Calculated properties

r2SCAN predicts that B2 RhZn has a shear modulus of elasticity of 83.6 GPa and a Young's modulus E of 220 GPa.

r2SCAN+rVV10 predicts that ScSbS3 in Pnma has an atomic volume of 21.5 Å^3/atom.

r2SCAN predicts that ZnIn2GeN4 in Pna2_1 has an atomic volume of 13.5 Å^3/atom.

r2SCAN predicts that ZnTaN2 in P3m1 has a ΔH_f of -0.83 eV per atom.